First-principles data

MS2 run on Mg3Zn3S5Se (Cm), (010) face, t_film = 17.7 Å finished: ionisation energy = 6.24 eV
GGA-PBEsol run on ZnSe (Pmmn), (100) face, t_film = 4.0 Å finished: ionisation energy = 6.05 eV [experimental value: ZnSe (F-43m): ionisation energy 6.82 eV (vacuum-cleaved surface)]